Computed values

Within DFT (r2SCAN), B₃BeCMg₂N (P3m1, no. 156) is found to have a shear modulus of 138 GPa and a Young's modulus of elasticity of 332 GPa.

CdTi2O5 (Cmcm) was studied in DFT (r2SCAN), where its shear modulus equals 67 GPa and its Young's modulus of elasticity equals 179 GPa.

Within DFT (r2SCAN), In₃O₆Sn (R3, no. 146) is found to have a shear modulus of 57 GPa and a Young's modulus of elasticity of 154 GPa.

Within r2SCAN+U, HgK₄NiO₄ (I4₁/amd, no. 141) is found to have a shear modulus of 16 GPa and a Young's modulus of elasticity of 42 GPa.

Within DFT (r2SCAN), Cu₂MnNiO₄ (C2/c, no. 15) is found to have a shear modulus of 57 GPa and a Young's modulus of elasticity of 154 GPa.

GaI₂SiY₂ (P3m1, no. 156) was studied in DFT (r2SCAN), where its shear modulus equals 13 GPa and its Young's modulus of elasticity equals 34 GPa.

CuOPY (P4/nmm, no. 129) was studied in DFT (r2SCAN), where its shear modulus equals 44 GPa and its Young's modulus of elasticity equals 116 GPa.

MgNi₃O₆ (Cmmm, no. 65) was studied in DFT (r2SCAN), where its shear modulus equals 100 GPa and its Young's modulus of elasticity equals 260 GPa.

LiCa3Ni8O16 (P1) was studied in DFT (r2SCAN), where its shear modulus equals 79 GPa and its Young's modulus of elasticity equals 206 GPa.

KBa2AlTe4 (Pnma) was studied in r2SCAN+rVV10, where its shear modulus equals 10 GPa and its Young's modulus of elasticity equals 27 GPa.

GaGeNi (F4̄3m, no. 216) was studied in DFT (r2SCAN), where its shear modulus equals 43 GPa and its Young's modulus of elasticity equals 116 GPa.

BiO₂Rb (Pbcm, no. 57) was studied in r2SCAN+rVV10, where its shear modulus equals 13 GPa and its Young's modulus of elasticity equals 32 GPa.

Within r2SCAN+rVV10, BaBi₄K₃O₁₂ (Im3̄m, no. 229) is found to have a shear modulus of 83 GPa and a Young's modulus of elasticity of 203 GPa.

CdGeP₂ (cadmium germanium phosphide) (Pna2₁, no. 33) was studied in DFT (r2SCAN), where its shear modulus equals 39 GPa and its Young's modulus of elasticity equals 99 GPa.

MgBeS2 (P41212) was studied in DFT (r2SCAN), where its shear modulus equals 24 GPa and its Young's modulus of elasticity equals 65 GPa.

Within DFT (r2SCAN), Al₂O₇Si₂ (P2₁/c, no. 14) is found to have a shear modulus of 88 GPa and a Young's modulus of elasticity of 221 GPa.

Within DFT (r2SCAN), AlGaMgO₄ (P4₁22, no. 91) is found to have a shear modulus of 96 GPa and a Young's modulus of elasticity of 246 GPa.

Within DFT (r2SCAN), Al₃O₆Sc (R3, no. 146) is found to have a shear modulus of 127 GPa and a Young's modulus of elasticity of 322 GPa.

O₆Pt₂Ti (Pnn2, no. 34) was studied in DFT (r2SCAN), where its shear modulus equals 102 GPa and its Young's modulus of elasticity equals 267 GPa.

spinel zinc indate (Fd3̄m, no. 227) was studied in DFT (r2SCAN), where its shear modulus equals 64 GPa and its Young's modulus of elasticity equals 170 GPa.

BiMgRh (P2₁/c, no. 14) was studied in r2SCAN+rVV10, where its shear modulus equals 32 GPa and its Young's modulus of elasticity equals 86 GPa.

AsGa₇N₈ (Cm, no. 8) was studied in r2SCAN+rVV10, where its shear modulus equals 78 GPa and its Young's modulus of elasticity equals 187 GPa.

Na₄OPt₂ (I4/mmm, no. 139) was studied in DFT (r2SCAN), where its shear modulus equals 34 GPa and its Young's modulus of elasticity equals 89 GPa.

Within DFT (r2SCAN), La₆Mg₂₃Si (Fm3̄m, no. 225) is found to have a shear modulus of 21 GPa and a Young's modulus of elasticity of 53 GPa.